Computed values

| crystal | case | theory | nearest-neighbour distance d_NN of Li (neighbour: N), charge +1 [Å] | off-center displacement of Li (charge state +1) [Å] |
|---|---|---|---|---|
| hexagonal BN | B-site Li | DD-RSH-CAM | 1.95 | 1.27 |